We ran RPBE//r2SCAN+rVV10 on the reaction SiH2(g) + Cl* → SiH2Cl* (insertion in a surface bond) at a surface Si atom on Cl-terminated Si(111) (surface supercell of 1.15 nm²) (remark: not checked against measurements; a structure isn't fully relaxed; other bonds change too; the saddle covers only part of the step; the saddle may be that of another motion) and found that its saddle-point energy relative to the separated reactants is 0.43 eV. When the etch step (*O)2SiF2 + CF4(g) → (*O)SiF3 + *OCF3 (CF4 breaking the Si-O back bond) on geminal-silanol-terminated α-quartz SiO2(0001) (9.7 OH nm⁻²) (in-plane cell area of 1.44 nm²) is calculated with r2SCAN+rVV10, the Si-F distance at the transition state (a bond that the reaction forms) is 1.71 Å, the O-C distance at the transition state (a bond that the reaction forms) is 2.33 Å, the scissile F–C bond length in the transition structure is 2.62 angstrom and the scissile Si–O bond length in the transition structure is 1.75 angstrom.